Simulation summary

Mg8S7Se [P3m1], [1-100] axis strained uniaxially by -1% / PBE / mean lateral strain ε_lat 0.337 %
InGaNAs [P3m1], +2% uniaxial strain along [0001] / PBEsol / mean lateral strain ε_lat -0.423 %
AlB2-type ThAl2, [0001] axis strained uniaxially by +2.4% / r2SCAN / mean lateral strain ε_lat -0.589 %
Ti2Si3C5 [P3m1], [0001] axis strained uniaxially by +1% / PBEsol / mean lateral strain ε_lat -0.232 %
W2Si3C5 [R3m], -2% uniaxial strain along [0001] / PBEsol / mean lateral strain ε_lat 0.533 %
rutile hafnia [P42/mnm], [110] axis strained uniaxially by +2% / PBEsol / mean lateral strain ε_lat -0.256 %
In3GaP4 [R3m], [0001] axis strained uniaxially by +1% / PBE / mean lateral strain ε_lat -0.209 %
Hf2Ti2CN3 [R-3m], [0001] axis strained uniaxially by +3% / PBE / mean lateral strain ε_lat -0.690 %
TiMoSe4 [P-6m2], [0001] axis strained uniaxially by +0.75% / PBE+D3(BJ) / mean lateral strain ε_lat -0.053 %
ScGaO3 [R3c], [0001] axis strained uniaxially by -3% / PBEsol / mean lateral strain ε_lat 0.711 %
MgZnO2 [P3m1], [11-20] axis strained uniaxially by -3% / PBEsol / mean lateral strain ε_lat 1.074 %
NaCuSe [P4/nmm], +1.2% uniaxial strain along [110] / PBEsol (remark: doubtful) / mean lateral strain ε_lat -0.525 %
HfTa4NbC6 [P3m1], [11-20] axis strained uniaxially by +2.4% / PBEsol / mean lateral strain ε_lat -0.569 %
stannite-type copper zinc tin sulfide, [001] axis strained uniaxially by +0.5% / PBE / mean lateral strain ε_lat -0.187 %
InGaN2 [P-4m2], [001] axis strained uniaxially by +4.5% / PBEsol / mean lateral strain ε_lat -1.613 %
Ba2AgAuBi2 [P-6m2], [0001] axis strained uniaxially by -3% / LDA / mean lateral strain ε_lat 0.503 %
MnRuCo2Pb2 [P-3m1], +1.5% uniaxial strain along [1-100] / PBE / mean lateral strain ε_lat -0.557 %
chalcopyrite ZGP, [001] axis strained uniaxially by +1.5% / PBEsol / mean lateral strain ε_lat -0.463 %
HfTaMoC3 [P-3m1], [11-20] axis strained uniaxially by -1.5% / r2SCAN / mean lateral strain ε_lat 0.358 %
BiSb3Te6 [R3m], -2.4% uniaxial strain along [1-100] / PBE+D3(BJ) / mean lateral strain ε_lat 0.806 %
Al2ScN3 [P3m1], [1-100] axis strained uniaxially by +4.5% / PBEsol / mean lateral strain ε_lat -1.453 %
InGa4AlAs6 [P3m1], [0001] axis strained uniaxially by -1% / PBEsol / mean lateral strain ε_lat 0.189 %
Mo4SeTe7 [P3m1], -1% uniaxial strain along [1-100] / rev-vdW-DF2 / mean lateral strain ε_lat 0.210 %
L10 NiFe [P4/mmm], [001] axis strained uniaxially by +0.8% / PBEsol / mean lateral strain ε_lat -0.282 %
HfWO4 [P4/mmm], [001] axis strained uniaxially by -1.5% / PBEsol / mean lateral strain ε_lat 0.273 %
HZO [P-4m2], [110] axis strained uniaxially by +0.8% / PBE / mean lateral strain ε_lat -0.157 %
InGaPAs [P3m1], [0001] axis strained uniaxially by -3% / PBE / mean lateral strain ε_lat 0.620 %
Rb3Cl2Br [P-6m2], +1.2% uniaxial strain along [0001] / PBE / mean lateral strain ε_lat -0.309 %
Zn2SeTe [P3m1], [0001] axis strained uniaxially by +3% / PBE / mean lateral strain ε_lat -0.619 %
MgZn4S4Se [R3m], [0001] axis strained uniaxially by +1.5% / PBE / mean lateral strain ε_lat -0.357 %
SrGaAl2Si [P-3m1], [1-100] axis strained uniaxially by +1% / r2SCAN / mean lateral strain ε_lat -0.325 %
B2AsSb [R3m], -2% uniaxial strain along [0001] / PBEsol / mean lateral strain ε_lat 0.273 %